{"formula": "IrLa4SeS2", "sg": "P2/m", "xc": "PET-OMAD-S (machine-learned potential)", "bulk modulus B_0 [GPa]": 82}
{"formula": "intermetallic HfV4Mo", "sg": "Cmmm", "case": "constrained to the TiV4Mo lattice", "xc": "r2SCAN", "bulk modulus B_0 [GPa]": 219}
{"formula": "LaLu2O4 (lanthanum lutetium oxide)", "sg": "Cmcm", "xc": "SevenNet-0 (machine-learned potential)", "bulk modulus B_0 [GPa]": 128}
{"formula": "Sc8ZrP6 (scandium zirconium phosphide)", "sg": "R-3", "case": "at 1.5 GPa", "xc": "r2SCAN", "bulk modulus B_0 [GPa]": 79}
{"formula": "intermetallic Mo2CrMn3", "sg": "R-3m", "xc": "r2SCAN", "bulk modulus B_0 [GPa]": 295}
{"formula": "intermetallic KAl6", "sg": "Pm-3m", "xc": "r2SCAN", "bulk modulus B_0 [GPa]": 32}
{"formula": "Zr4HfVN6 (zirconium hafnium vanadium nitride)", "sg": "C2/m", "xc": "PBEsol", "bulk modulus B_0 [GPa]": 162}
{"formula": "L12 Rh3V", "xc": "r2SCAN", "bulk modulus B_0 [GPa]": 279}
{"formula": "MgIn2Se4 (magnesium indium selenide)", "sg": "I-4", "xc": "HSE06", "bulk modulus B_0 [GPa]": 28}
{"formula": "AgCs5O2Te", "sg": "P4/mmm", "xc": "PBEsol", "bulk modulus B_0 [GPa]": 20}
{"formula": "intermetallic Ti2RuNiBi2", "sg": "I-42d", "case": "constrained to the Zr2RuNiBi2 lattice", "xc": "HSE06", "bulk modulus B_0 [GPa]": 87}
{"formula": "AlLuZnSeTe3", "sg": "P1", "xc": "MACE-MPA-0 (machine-learned potential)", "bulk modulus B_0 [GPa]": 26}
{"formula": "PbZnSe2", "sg": "Pmc21", "xc": "MACE-MPA-0 (machine-learned potential)", "remark": "doubtful: the cell is unstable against strain in DFT", "bulk modulus B_0 [GPa]": 21}
{"formula": "NiAs-type NbS", "sg": "P63/mmc", "xc": "PBEsol", "bulk modulus B_0 [GPa]": 200}
{"formula": "CaMg2MnSe4 (calcium magnesium manganese selenide)", "sg": "Fmmm", "xc": "MACE-MPA-0 (machine-learned potential)", "bulk modulus B_0 [GPa]": 59}
{"formula": "intermetallic ScTaMoIr", "sg": "F-43m", "xc": "PBEsol", "bulk modulus B_0 [GPa]": 215}
{"formula": "Mg3BeSe2Te2", "sg": "Pmm2", "xc": "r2SCAN", "bulk modulus B_0 [GPa]": 48}
{"formula": "intermetallic HgBi2", "sg": "P-3m1", "xc": "vdW-DF2", "bulk modulus B_0 [GPa]": 21}
{"formula": "In6P4SbAs", "sg": "C222", "xc": "PBEsol", "bulk modulus B_0 [GPa]": 59}
{"formula": "HfZn2SiO6", "sg": "R3", "xc": "HISS", "bulk modulus B_0 [GPa]": 239}
{"formula": "MnRhCoSi", "sg": "F-43m", "xc": "PBEsol", "bulk modulus B_0 [GPa]": 237}
{"formula": "In2AgSb (indium silver antimonide)", "sg": "Amm2", "xc": "PET-OMat-S (machine-learned potential)", "bulk modulus B_0 [GPa]": 39}
{"formula": "BaAsO3", "sg": "Fm-3m", "xc": "SevenNet-l3i5 (machine-learned potential)", "bulk modulus B_0 [GPa]": 119}
{"formula": "intermetallic Mn3Ag2", "sg": "I4/mmm", "xc": "PBEsol", "remark": "doubtful", "bulk modulus B_0 [GPa]": 127}